1. KCr3S5 (C2/m), evaluated at temperature T = 600 K: r2SCAN meta-GGA lattice thermal conductivity (a) 1.3 W/(m K), lattice thermal conductivity (b) 4.9 W/(m K), lattice thermal conductivity (c) 2.3 W/(m K)
2. La2Ni2In (P4/mbm), In 3d5/2 core level: HSE06 hybrid DFT binding energy from the Fermi level 440.77 eV